Calculated properties

According to r2SCAN+DMFT at 600 K with a fixed double counting, MAB phase AlB2Mn2 has a relative change in resistivity for a tenfold reduction in the assumed scattering rate of 55 %.
According to r2SCAN+DMFT at 600 K with J = 1.1 eV and a fixed double counting, BFeW [#62] (j: 1.1, double counting: fixed, bands: r2scan, kelvin: 600) has a relative change in resistivity for a tenfold reduction in the assumed scattering rate of 18 % and a κel (DMFT, PM phase, T = 600 K) of 12.5 W/mK.
At the r2SCAN+DMFT at 600 K level, CrO4W [#65] shows a relative change in resistivity for a tenfold reduction in the assumed scattering rate of 84 %.
At the r2SCAN+DMFT at 600 K with J = 0.6 eV and a fixed double counting level, Cu2Sb-type AlGeMn (j: 0.6, double counting: fixed, bands: r2scan, kelvin: 600) shows a relative change in resistivity for a tenfold reduction in the assumed scattering rate of 4 %, a DMFT power factor in the paramagnetic state at 600 K of 0.6 μW/(cm K²) and a κel (DMFT, PM phase, T = 600 K) of 5.2 W/mK.